Computed values

We ran DD-PBE0 on HSE06 geometries on a N–C defect pair (N_O–C_Si) in α-quartz O2Si (charge 0, spin 1/2, about C1 symmetry, nucleus: Si with 3 O at 1.61 to 1.62 Å and 1 N at 1.74 Å, 1.74 Å from the atom with the most spin) and found that its net spin on the atom (in its Voronoi cell) is 0.009 electrons.
When Ti on Si's site in 4H-SiC (space group P63mc) (4H polytype, charge -1, spin 1/2, on the quasi-cubic site of Si, about C1 symmetry, nucleus: Si with 4 C at 1.83 to 1.90 Å, 3.13 Å from the atom with the most spin) is calculated with HSE06 (remark: not fully relaxed; sensitive to the k-mesh), the net spin on the atom (in its Voronoi cell) is 0.009 electrons, the net s spin on the atom (in its PAW sphere) is 0.003 electrons and the net p spin on the atom (in its PAW sphere) is 0.004 electrons.
When the elementary step MoBr4* + * → MoBr3* + Br* on Mo(110) is calculated with rev-vdW-DF2 (remark: this method missed its lab check; the path may rise further; it probably has a faster way to split; only an estimate, as no saddle converged; a reactant or product has no intact minimum; further bonds break past the saddle), the activation barrier from the adsorbed reactant is 0.00 eV and the energy of the transition state relative to the gas-phase reactant is -6.38 eV.
We ran rev-vdW-DF2 on the reaction Mo(NH2)(OH)* → Mo(NH)(OH)* + H* on Mo/N-terminated β-Mo2N(001) (remark: the program warned about an electronic state) and found that its N-H distance in the transition state (breaking bond) is 1.43 Å, its magnitude of the transition state's imaginary frequency (rigid slab) is 1332 cm-1, its net Bader charge on the adsorbate in the transition state is -0.64 e and its zero-point correction to the forward barrier is -0.21 eV.
We ran r2SCAN+rVV10 on layered hexagonal (held flat) Al0.75Sc0.25N with Gd on 4.17% of the cation sites (stress-free, one quasi-random Al34Sc12Gd2N48 cell) (remark: not checked against measurements) and found that its lattice constant a is 3.422 Å and its lattice constant c is 4.321 Å.
We ran PBEsol on w-Al0.75Sc0.25N:Gd with Gd at 16.7% of cation sites (0 GPa, Al28Sc12Gd8N48 quasirandom supercell, single configuration, one polar domain) (remark: the same calculation in r2SCAN+rVV10 missed its lab check) and found that its piezoelectric constant d33 is 29.6 pm/V, its piezoelectric constant d31 is -11.5 pm/V, its piezoelectric constant d15 is -4.1 pm/V and its piezoelectric constant d33,f of a clamped film (along c) is 13.83 pm/V.
We ran scalar-relativistic LDA on the isolated neutral Mg–Rb diatomic system (pair energy minus the sum of the isolated-atom energies, lowest state found) (remark: not checked against measurements) and found that its interaction energy (0.2 Å apart) is 8450.4 eV, its interaction energy (0.25 Å apart) is 5286.3 eV, its interaction energy (0.3 Å apart) is 3452.2 eV, its interaction energy (0.35 Å apart) is 2351.5 eV, its interaction energy (0.4 Å apart) is 1669.9 eV and its interaction energy (0.45 Å apart) is 1230.1 eV.
When an isolated neutral Be–Be atom pair (lowest-lying state found, central collision (b = 0), energy in the centre-of-mass frame) is calculated with scalar-relativistic Hartree-Fock (remark: not checked against measurements), the distance of closest approach (at 1000 eV) is 0.1269 Å and the distance of closest approach (at 3000 eV) is 0.0567 Å.
When the gas-phase dissociation Zn(NMe2)2 → Zn(NMe2) + NMe2 is calculated with r2SCAN-D4//ωB97X-D3(BJ) (remark: not checked against measurements), the bond dissociation energy at 0 K is 2.73 eV.
When an isolated pair of neutral Sb and Hg atoms (lowest electronic state found) is calculated with scalar-relativistic r2SCAN, the highest occupied orbital energy (0.9 Å apart) is -1.66 eV, the highest occupied orbital energy (1 Å apart) is -2.69 eV, the highest occupied orbital energy (1.1 Å apart) is -5.72 eV, the highest occupied orbital energy (1.2 Å apart) is -6.06 eV, the highest occupied orbital energy (1.3 Å apart) is -5.69 eV and the highest occupied orbital energy (1.4 Å apart) is -5.39 eV.
When an O atom (neighbours Zn at 1.90 Å (which has 4 O), Zn at 1.96 Å (4 O), Zn at 1.98 Å (5 O), Zn at 2.03 Å (4 O)) in a-InGaZnO (In:Ga:Zn = 5:1:6) (defect-free, melt-quenched sample 2, broadened by 1 eV, energy scale aligned to the experimental peak of ZnO) is calculated with LAK with a full core hole on r2SCAN geometries (remark: such values missed their lab check; a learned potential made the glass), the onset of the O K-edge absorption (where the cross-section reaches 0.25 Mb) is 531.71 eV, the centroid of the O K-edge absorption (over 528 to 548 eV) is 538.83 eV, the peak energy of the O K-edge absorption (1st of 2 peaks) is 534.4 eV and the peak energy of the O K-edge absorption (2nd of 2 peaks) is 546.6 eV.
We ran PBE0-D3(BJ)//ωB97X-D3(BJ) on the gas-phase dissociative electron attachment e⁻ + Rh(NMe2) → Rh + NMe2⁻ (remark: not checked against measurements; a ground state's spin is unsure; an atom's spin-orbit lowering may be too small) and found that its thermochemical threshold energy at 0 K is 1.73 eV.